[MACE-MPA-0 (machine-learned potential)] Y₆Sb₃Te₂Se (space group C2/m, No. 12): Voigt–Reuss–Hill shear modulus = 33.25 GPa, modulus of elasticity (Hill average) = 84.11 GPa, Γ-point frequency of the computational cell's topmost phonon branch = 168.3 1/cm, mixing enthalpy with respect to P4/mmm Y₂SbTe and P4/mmm Y₂SbSe = -3.490 meV per atom, Poisson's ratio νH in the Hill approximation = 0.265, longitudinal acoustic velocity (polycrystalline average) = 4.185 km/s
[r²SCAN] Rb₂HfBr₄I₂ (space group C2/m, No. 12): Voigt–Reuss–Hill shear modulus = 3.42 GPa, modulus of elasticity (Hill average) = 9.24 GPa, Poisson's ratio νH in the Hill approximation = 0.351, longitudinal acoustic velocity (polycrystalline average) = 1.829 km/s, speed of sound (shear waves, polycrystal) = 0.875 km/s
[GGA-PBEsol] Li₂PbGeS₃Se (space group Cm, No. 8): Voigt–Reuss–Hill shear modulus = 19.46 GPa, modulus of elasticity (Hill average) = 50.56 GPa, Poisson's ratio νH in the Hill approximation = 0.299, longitudinal acoustic velocity (polycrystalline average) = 3.825 km/s, speed of sound (shear waves, polycrystal) = 2.049 km/s
[PET-MAD-S 1.6 (machine-learned potential)] Mg₃Sc₆HfTi₂ (space group Cmmm, No. 65): Voigt–Reuss–Hill shear modulus = 26.50 GPa, modulus of elasticity (Hill average) = 68.41 GPa, Γ-point frequency of the computational cell's topmost phonon branch = 225.3 1/cm, mixing enthalpy with respect to P4/mmm MgSc₂Hf and P4/mmm MgSc₂Ti = 6.493 meV per atom, Poisson's ratio νH in the Hill approximation = 0.291, longitudinal acoustic velocity (polycrystalline average) = 4.892 km/s
[MACE-MPA-0 (machine-learned potential)] Ba₂ScZrO₆ (space group Fm3̄m, No. 225): Voigt–Reuss–Hill shear modulus = 56.97 GPa, modulus of elasticity (Hill average) = 148.1 GPa, Poisson's ratio νH in the Hill approximation = 0.300, longitudinal acoustic velocity (polycrystalline average) = 5.992 km/s, speed of sound (shear waves, polycrystal) = 3.205 km/s, Debye temperature derived from elastic moduli = 430.5 K
[GGA-PBEsol] SrZrBi₂O₈ (space group C2/m, No. 12) (remark: doubtful: it relaxed to a cell whose proportions differ from the given one's by over 8%): Voigt–Reuss–Hill shear modulus = 58.72 GPa, modulus of elasticity (Hill average) = 153.8 GPa, Poisson's ratio νH in the Hill approximation = 0.310, longitudinal acoustic velocity (polycrystalline average) = 5.539 km/s, speed of sound (shear waves, polycrystal) = 2.907 km/s
[SevenNet-l3i5 (machine-learned potential)] HfTiNbZn (space group P4mm): Voigt–Reuss–Hill shear modulus = 27.68 GPa, modulus of elasticity (Hill average) = 77.02 GPa, elastic tensor component C11 = 136.5 GPa, elastic tensor component C12 = 100.5 GPa, elastic tensor component C13 = 111.8 GPa, elastic tensor component C33 = 149.1 GPa
[GFN1-xTB (tight binding)] Al4GaNAs4 (space group I-4): Voigt–Reuss–Hill shear modulus = 32.83 GPa, modulus of elasticity (Hill average) = 85.12 GPa, elastic tensor component C11 = 107.4 GPa, elastic tensor component C12 = 47.35 GPa, elastic tensor component C13 = 54.93 GPa, elastic tensor component C33 = 97.54 GPa
[GGA-PBEsol] ordered Ba₀.₇₅Sr₀.₂₅AgP₀.₅As₀.₅ (space group Cm, No. 8): Voigt–Reuss–Hill shear modulus = 34.19 GPa, modulus of elasticity (Hill average) = 85.31 GPa, Γ-point frequency of the computational cell's topmost phonon branch = 261.8 1/cm, mixing enthalpy with respect to P6̄m2 Sr₂Ag₂PAs and P6̄m2 Ba₂Ag₂PAs = 3.898 meV per atom, Poisson's ratio νH in the Hill approximation = 0.248, longitudinal acoustic velocity (polycrystalline average) = 4.034 km/s
[GFN1-xTB (tight binding)] AlGa₅N₆ (space group R3, No. 146): Voigt–Reuss–Hill shear modulus = 51.97 GPa, modulus of elasticity (Hill average) = 132.4 GPa, elastic tensor component C11 = 174.4 GPa, elastic tensor component C12 = 64.80 GPa, elastic tensor component C13 = 50.28 GPa, elastic tensor component C33 = 198.7 GPa
[Stillinger-Weber (force field)] ordered ZnS₀.₂₅Se₀.₅Te₀.₂₅ (space group Amm2, No. 38): Voigt–Reuss–Hill shear modulus = 34.15 GPa, modulus of elasticity (Hill average) = 89.63 GPa, Poisson's ratio νH in the Hill approximation = 0.312, longitudinal acoustic velocity (polycrystalline average) = 4.955 km/s, speed of sound (shear waves, polycrystal) = 2.589 km/s, Debye temperature derived from elastic moduli = 300.7 K
[MACE-MPA-0+D3(BJ) (machine-learned potential)] Cs₂PbZn₂Te₄ (space group C2/m, No. 12): Voigt–Reuss–Hill shear modulus = 12.41 GPa, modulus of elasticity (Hill average) = 31.09 GPa, Poisson's ratio νH in the Hill approximation = 0.253, longitudinal acoustic velocity (polycrystalline average) = 2.573 km/s, speed of sound (shear waves, polycrystal) = 1.480 km/s, Debye temperature derived from elastic moduli = 147.8 K
[PET-OMAD-S (machine-learned potential)] Mg3InN (space group Pm-3m): Voigt–Reuss–Hill shear modulus = 41.45 GPa, modulus of elasticity (Hill average) = 103.4 GPa, elastic tensor component C11 = 107.3 GPa, elastic tensor component C12 = 48.88 GPa, elastic tensor component C44 = 52.42 GPa, Poisson's ratio νH in the Hill approximation = 0.248
[MACE-MPA-0 (machine-learned potential)] ordered Ba₀.₅Ca₀.₅PAs (space group P1̄, No. 2): Voigt–Reuss–Hill shear modulus = 17.60 GPa, modulus of elasticity (Hill average) = 46.26 GPa, Γ-point frequency of the computational cell's topmost phonon branch = 310.4 1/cm, mixing enthalpy with respect to P21/m BaPAs and P21/m CaPAs = 39.29 meV per atom, Poisson's ratio νH in the Hill approximation = 0.314, longitudinal acoustic velocity (polycrystalline average) = 3.924 km/s
[PET-OMAD-S (machine-learned potential)] AlRhPdZn (space group F4̄3m, No. 216): Voigt–Reuss–Hill shear modulus = 42.53 GPa, modulus of elasticity (Hill average) = 118.0 GPa, elastic tensor component C11 = 187.1 GPa, elastic tensor component C12 = 166.8 GPa, elastic tensor component C44 = 98.54 GPa, Poisson's ratio νH in the Hill approximation = 0.387
[PET-OMAD-S (machine-learned potential)] MgZnSi (space group F-43m): Voigt–Reuss–Hill shear modulus = 25.62 GPa, modulus of elasticity (Hill average) = 68.87 GPa, elastic tensor component C11 = 99.41 GPa, elastic tensor component C12 = 60.72 GPa, elastic tensor component C44 = 30.92 GPa, Poisson's ratio νH in the Hill approximation = 0.344
[PET-MAD-S 1.6 (machine-learned potential)] Zr₅Cd (space group P4/mmm, No. 123): Voigt–Reuss–Hill shear modulus = 23.54 GPa, modulus of elasticity (Hill average) = 63.92 GPa, elastic tensor component C11 = 121.3 GPa, elastic tensor component C12 = 33.59 GPa, elastic tensor component C13 = 66.47 GPa, elastic tensor component C33 = 98.27 GPa
[r²SCAN] Y₂TeH₄ (space group R3̄m, No. 166): Voigt–Reuss–Hill shear modulus = 56.42 GPa, modulus of elasticity (Hill average) = 136.3 GPa, elastic tensor component C11 = 166.7 GPa, elastic tensor component C12 = 39.52 GPa, elastic tensor component C13 = 28.69 GPa
[PET-OMAD-S (machine-learned potential)] KCl: Voigt–Reuss–Hill shear modulus = 9.80 GPa, modulus of elasticity (Hill average) = 24.86 GPa, elastic tensor component C11 = 41.25 GPa, elastic tensor component C12 = 6.20 GPa, elastic tensor component C44 = 6.51 GPa, Poisson's ratio νH in the Hill approximation = 0.268 [experiment: shear modulus = 10.2 GPa (polycrystal, 99% dense), Young's modulus = 23 GPa (polycrystal, 298 K), C11 = 39.8 GPa (rock-salt, single crystal, 293 K), C12 = 6.9 GPa (cubic, single crystal, 298 K, adiabatic), C44 = 6.3 GPa (cubic, single crystal), Poisson's ratio = 0.276 (rock salt, single crystal, 297 K, Hill average of single-crystal elastic constants, resonance)]
[MACE-MPA-0 (machine-learned potential)] YCuMo₂O₈ (space group P1̄, No. 2): Voigt–Reuss–Hill shear modulus = 39.04 GPa, modulus of elasticity (Hill average) = 100.3 GPa, Poisson's ratio νH in the Hill approximation = 0.285, longitudinal acoustic velocity (polycrystalline average) = 5.150 km/s, speed of sound (shear waves, polycrystal) = 2.826 km/s, Debye temperature derived from elastic moduli = 395.2 K
[MACE-MPA-0+D3(BJ) (machine-learned potential)] InGa3AlAs2Sb3 (space group Cm): Voigt–Reuss–Hill shear modulus = 24.71 GPa, modulus of elasticity (Hill average) = 64.65 GPa, Γ-point frequency of the computational cell's topmost phonon branch = 317.8 1/cm, mixing enthalpy with respect to Cm Ga₄AlAs₂Sb₃ and Cm In₄AlAs₂Sb₃ = 10.41 meV per atom, Poisson's ratio νH in the Hill approximation = 0.308, empirical Vickers hardness estimate = 3.731 GPa
[MACE-MPA-0 (machine-learned potential)] ordered In₀.₄Ga₀.₂Al₀.₄P (space group I4̄m2, No. 119): Voigt–Reuss–Hill shear modulus = 38.68 GPa, modulus of elasticity (Hill average) = 100.5 GPa, elastic tensor component C11 = 144.1 GPa, elastic tensor component C12 = 41.10 GPa, elastic tensor component C13 = 66.30 GPa, elastic tensor component C33 = 112.4 GPa
[B3LYP] Ba₃SrAsSe₂I (space group Pm, No. 6): Voigt–Reuss–Hill shear modulus = 18.53 GPa, modulus of elasticity (Hill average) = 46.15 GPa, Γ-point frequency of the computational cell's topmost phonon branch = 144.2 1/cm, mixing enthalpy with respect to P2/m Ba₄AsSe₂I and P2/m Sr₄AsSe₂I = 11.09 meV per atom, Poisson's ratio νH in the Hill approximation = 0.245, longitudinal acoustic velocity (polycrystalline average) = 3.471 km/s
[PET-OMat-S (machine-learned potential)] Ga₂Al₅P₇ (space group Imm2, No. 44): Voigt–Reuss–Hill shear modulus = 48.15 GPa, modulus of elasticity (Hill average) = 120.3 GPa, Poisson's ratio νH in the Hill approximation = 0.249, empirical Vickers hardness estimate = 7.270 GPa, longitudinal acoustic velocity (polycrystalline average) = 7.188 km/s, speed of sound (shear waves, polycrystal) = 4.154 km/s
[SevenNet-l3i5 (machine-learned potential)] ordered Sr₀.₇₅Ca₀.₂₅Ag₂ (space group Cm, No. 8): Voigt–Reuss–Hill shear modulus = 13.46 GPa, modulus of elasticity (Hill average) = 36.61 GPa, Γ-point frequency of the computational cell's topmost phonon branch = 135.3 1/cm, mixing enthalpy with respect to Imma CaAg₂ and Imma SrAg₂ = 4.565 meV per atom, Poisson's ratio νH in the Hill approximation = 0.360, longitudinal acoustic velocity (polycrystalline average) = 3.147 km/s
[MACE-MPA-0 (machine-learned potential)] Ti₆In₂O (space group P3̄m1, No. 164) (remark: doubtful: the cell is unstable against strain in DFT): Voigt–Reuss–Hill shear modulus = 57.44 GPa, modulus of elasticity (Hill average) = 149.3 GPa, elastic tensor component C11 = 191.6 GPa, elastic tensor component C12 = 91.87 GPa, elastic tensor component C13 = 78.82 GPa, elastic tensor component C33 = 237.3 GPa
[MACE-MPA-0+D3(BJ) (machine-learned potential)] Sb₂Te₅ (space group C2/m, No. 12) (remark: doubtful: it relaxed to a cell whose proportions differ from the given one's by over 8%): Voigt–Reuss–Hill shear modulus = 9.41 GPa, modulus of elasticity (Hill average) = 24.83 GPa, Poisson's ratio νH in the Hill approximation = 0.319
[MACE-MPA-0 (machine-learned potential)] RbNaPH (space group P3m1, No. 156): Voigt–Reuss–Hill shear modulus = 10.40 GPa, modulus of elasticity (Hill average) = 26.20 GPa, elastic tensor component C11 = 47.00 GPa, elastic tensor component C12 = 17.27 GPa, elastic tensor component C13 = 8.32 GPa, elastic tensor component C33 = 19.78 GPa
[SevenNet-0 (machine-learned potential)] TiTaW₆ (space group Amm2, No. 38): Voigt–Reuss–Hill shear modulus = 43.21 GPa, modulus of elasticity (Hill average) = 122.8 GPa, Poisson's ratio νH in the Hill approximation = 0.421, longitudinal acoustic velocity (polycrystalline average) = 4.339 km/s, speed of sound (shear waves, polycrystal) = 1.599 km/s, Debye temperature derived from elastic moduli = 212.9 K
[CHGNet 0.3.0 (machine-learned potential)] CdHg₂Mn₂O₅ (space group R3m, No. 160): Voigt–Reuss–Hill shear modulus = 13.19 GPa, modulus of elasticity (Hill average) = 37.63 GPa, elastic tensor component C11 = 104.1 GPa, elastic tensor component C12 = 73.88 GPa, elastic tensor component C13 = 73.14 GPa, elastic tensor component C33 = 121.9 GPa
[PET-OMAD-S (machine-learned potential)] NaPt₂Se₃ (space group R3̄m, No. 166): Voigt–Reuss–Hill shear modulus = 14.57 GPa, modulus of elasticity (Hill average) = 38.24 GPa, elastic tensor component C11 = 83.80 GPa, elastic tensor component C12 = 30.16 GPa, elastic tensor component C13 = 22.04 GPa, elastic tensor component C33 = 31.29 GPa
[PET-OMAD-S (machine-learned potential)] Sc₃AgGa₂ (space group P4/mmm, No. 123): Voigt–Reuss–Hill shear modulus = 31.25 GPa, modulus of elasticity (Hill average) = 83.19 GPa, elastic tensor component C11 = 103.4 GPa, elastic tensor component C12 = 64.35 GPa, elastic tensor component C13 = 78.05 GPa, elastic tensor component C33 = 91.07 GPa